First-principles data

According to r²SCAN, AgGaAl$_4$S$_8$ [No. 111] has a bulk modulus K of 44 GPa.

According to r2SCAN+rVV10, Rb2GeTeSe2 [C2/m] has an energy separation ΔE to the next valence band of 0.19 eV.

According to r2SCAN+U, PrNiO$_3$ [No. 167] has a real part of the dielectric constant at a wavelength of 633 nm of 1.3 and an imaginary permittivity ε″ at 633 nm of 3.7.

According to r2SCAN+rVV10, SrThS3 [Pnma] has a principal EFG component V$_{zz}$ at the Sr site of 4.46 ×10²¹ V/m², a (V$_{xx}$ − V$_{yy}$)/V$_{zz}$ at the Sr site of 0.99, an unsigned quadrupole coupling constant (QCC) of Sr of 32.9 MHz, a Sr NQR frequency ν$_{NQR}$ (highest line) of 5.03 MHz, a principal EFG component V$_{zz}$ at the Th site of -10.7 ×10²¹ V/m² and a (V$_{xx}$ − V$_{yy}$)/V$_{zz}$ at the Th site of 0.27.